DFT results

| crystal | method | remark | dipole moment [D] |
|---|---|---|---|
| gaseous RuH(CH2CHCH2)2(CH3) | ωB97X-D3(BJ) | a species has a lower, rearranged form | 1.38 |
| gaseous NbH(SiH2Cl)Cp2Cl | ωB97X-D3(BJ) | - | 5.94 |